{"compound": "monoclinic Bi3Te2Se2", "space_group": "C2/m", "method": "HSE06", "N(E) within ~0.4 eV of EF [states/eV per atom]": 0.316, "G_Hill [GPa]": 9.15, "E_Hill [GPa]": 24.56, "VRH Poisson's ratio": 0.342}
{"compound": "tetragonal Nb4WCr3N4", "space_group": "P4mm", "system": "neutral Vac_{Cr} defect (site 3 of 3), periodic cell with 48 atoms", "method": "HSEsol", "N(E) within ~0.4 eV of EF [states/eV per atom]": 0.271}
{"compound": "CePdSb2", "space_group": "P4/nmm", "system": "neutral Sb vacancy (4-fold site), 32-atom cell", "method": "r2SCAN+SOC", "remark": "doubtful: the average over energy may be far from the value at the Fermi level itself, and can even change the other way", "N(E) within ~0.4 eV of EF [states/eV per atom]": 1.786}
{"compound": "tetragonal Sr2PtPd3Ga4", "space_group": "P-4m2", "method": "HSE06", "N(E) within ~0.4 eV of EF [states/eV per atom]": 0.404}
{"compound": "orthorhombic Ru2Co3NiAl6", "space_group": "Pmmm", "system": "Ge_{Al} defect (next to 6 Al, 4 Co, 2 Ni and 2 Ru), 1-in-12 replacement", "method": "HSE06", "N(E) within ~0.4 eV of EF [states/eV per atom]": 0.205}
{"compound": "orthorhombic Zr2Sn", "space_group": "Pnma", "system": "neutral Vac_{Zr} defect (site 1 of 2), periodic cell with 24 atoms", "method": "HSE06", "N(E) within ~0.4 eV of EF [states/eV per atom]": 0.645}
{"compound": "damiaoite (PtIn2)", "method": "SG4", "N(E) within ~0.4 eV of EF [states/eV per atom]": 0.414}
{"compound": "cubic Li2MgIr", "space_group": "P-43m", "system": "Ca_{Mg} defect (next to 4 Ir, 4 Li and 6 Mg), 1-in-8 replacement", "method": "HSE12s", "N(E) within ~0.4 eV of EF [states/eV per atom]": 0.262}
{"compound": "YSi3", "space_group": "I4/mmm", "system": "Yb substituting for Y (site 1 of 2), 1 in 8", "method": "PBEsol+U", "N(E) within ~0.4 eV of EF [states/eV per atom]": 0.359}
{"compound": "Ca8As5S", "space_group": "I-4", "system": "neutral As vacancy (site 1 of 2), 28-atom cell", "method": "PBEsol", "N(E) within ~0.4 eV of EF [states/eV per atom]": 0.102}
{"compound": "Ba3Bi4O12", "space_group": "Im-3", "system": "neutral Bi vacancy, 38-atom cell", "method": "r2SCAN", "N(E) within ~0.4 eV of EF [states/eV per atom]": 0.605}
{"compound": "TaCo2Al", "space_group": "Fm-3m", "system": "W substituting for Al, 1 in 8", "method": "LDA", "N(E) within ~0.4 eV of EF [states/eV per atom]": 0.888, "spin polarization near the Fermi level [%]": -9.75, "net spin magnetisation per cell [μB]": 14.29, "maximum site-projected spin moment [μB]": 0.953}
{"compound": "NiCo2S4", "space_group": "I41/amd", "method": "PBEsol", "N(E) within ~0.4 eV of EF [states/eV per atom]": 0.531}
{"compound": "TiTa4Mo5", "space_group": "P4/mmm", "system": "V substituting for Ti, 1 in 4", "method": "PBEsol", "N(E) within ~0.4 eV of EF [states/eV per atom]": 0.879}
{"compound": "TiW2MoAl12", "space_group": "Pmm2", "system": "neutral Al vacancy (site 1 of 8), 32-atom cell", "method": "r2SCAN-L", "N(E) within ~0.4 eV of EF [states/eV per atom]": 0.217}
{"compound": "hexagonal NbFeB4", "space_group": "P6/mmm", "method": "HSEsol", "N(E) within ~0.4 eV of EF [states/eV per atom]": 0.232}
{"compound": "orthorhombic LaYRh4Si4", "space_group": "Cmmm", "system": "Ga_{Si} defect (site 1 of 2), 1-in-12 replacement", "method": "r2SCAN", "N(E) within ~0.4 eV of EF [states/eV per atom]": 0.448}
{"compound": "trigonal Ti2CoNi2Si4", "space_group": "P3m1", "method": "r2SCAN", "N(E) within ~0.4 eV of EF [states/eV per atom]": 0.316}
{"compound": "monoclinic Ti3Nb2CN4", "space_group": "C2/m", "method": "SCAN", "N(E) within ~0.4 eV of EF [states/eV per atom]": 0.390}
{"compound": "tetragonal Co2PdSi2", "space_group": "P4/mbm", "system": "Bi_{Si} defect, 1-in-12 replacement", "method": "r2SCAN+SOC", "N(E) within ~0.4 eV of EF [states/eV per atom]": 0.523}
{"compound": "orthorhombic Sr2CuZn7", "space_group": "C222", "system": "Li_{Zn} defect (site 4 of 5), 1-in-21 replacement", "method": "PBEsol", "N(E) within ~0.4 eV of EF [states/eV per atom]": 0.527}
{"compound": "tetragonal HfNi9Si2", "space_group": "P4/mmm", "system": "neutral Vac_{Hf} defect, periodic cell with 48 atoms", "method": "MVS", "N(E) within ~0.4 eV of EF [states/eV per atom]": 0.828}
{"compound": "tetragonal ZrCuGe2", "space_group": "P4/nmm", "system": "Si_{Ge} defect (4-fold site), 1-in-16 replacement", "method": "r2SCAN", "N(E) within ~0.4 eV of EF [states/eV per atom]": 0.361}
{"compound": "tetragonal Ti5WRu4", "space_group": "P4/mmm", "system": "neutral Vac_{W} defect, periodic cell with 40 atoms", "method": "HSE06", "N(E) within ~0.4 eV of EF [states/eV per atom]": 0.329}